Computed values

Q: What does r²SCAN+rVV10 give for Sb3AsTe3 (R-3m)?
A: The crystallographic density Dx is 6.39 g cm⁻³, the formation energy with respect to competing phases is 22 meV per atom, the E_coh per atom is 2.78 eV/atom and the density of states at the Fermi energy is 0.04 per eV per atom.

Task: estimate the r2SCAN meta-GGA result for a La2BaSe4(100) slab (I-42d) (alternate slab termination) (remark: perhaps lowered by a distortion).
Answer: surface energy γ 0.63 J m-2

Q: What does G0W0 with the Wannier-Mott model (from r²SCAN) give for InZnAgTe3 (C222) (remark: with the binding by the Wannier-Mott model)?
A: The calculated optical gap E_opt from G_0W_0 plus the Bethe-Salpeter equation is 1.04 eV and the lowest direct exciton energy (G0W0+BSE) is 1.04 eV.

Q: What does r²SCAN+rVV10 give for a CdCaTe2(102) slab (I-42d)?
A: The surface energy γ is 0.41 J m-2.

Q: What does r²SCAN+U+rVV10 give for Ni2V4O9 (Cc)?
A: The average volume per atom is 9.8 Å³/atom.

Task: estimate the r²SCAN+U result for MnMgNa2O4 (P2/c).
Answer: cathodic limit vs. Li 1.60 V and first-step Li uptake capacity 142 mAh/g

Task: estimate the derived from the RPA on the volume (on r²SCAN's orbitals) result for kaolinite Al2Si2O9H4.
Answer: RPA mass density 2.588 g cm⁻³
When it is measured, the density is 2.6 g/cm³ (kaolinite, specific gravity).

Q: What does r²SCAN+DMFT at 600 K with a fixed double counting, paramagnetic give for TbFe4Al8 (I4/mmm) (remark: 4f levels left out; 4f moments left out)?
A: The paramagnetic DMFT band gap is 0.0 eV, the DMFT local moment μ_loc (instantaneous) is 1.883 Bohr magnetons and the long-time μ_loc (DMFT) is 0.93 Bohr magnetons.

Q: What does diffusion Monte Carlo on cohesion (with LDA's fixed nodes) give for Ba2PCl (R-3m)?
A: The E_coh (DMC) is 4.04 eV/atom.

Task: estimate the r2SCAN meta-GGA result for CaSc4O6 (C2/m).
Answer: crystallographic density Dx 3.96 g cm⁻³, formation energy with respect to competing phases 128 meV per atom, E_coh per atom 6.59 eV/atom and density of states at the Fermi energy 0.33 per eV per atom

Q: What does r²SCAN+rVV10 give for In2TeS4 (I4/m)?
A: The bulk modulus K is 27 GPa.

Task: estimate the r2SCAN meta-GGA result for a Pt4Cu3CaO12(321) slab (Im-3) (remark: perhaps lowered by a distortion).
Answer: surface energy γ 1.54 J m-2